Calculated properties

| Crystal | Space group | Method | Result |
|---|---|---|---|
| Sr3SbP | P21/c | HSE06 | theoretical min. direct gap 1.29 eV; theoretical band gap including spin-orbit coupling 1.28 eV; theoretical minimum vertical band gap in the presence of SOC 1.28 eV |
| C6H6N2O2S | P21/c | HSE06 | theoretical min. direct gap 4.15 eV; theoretical band gap including spin-orbit coupling 4.14 eV |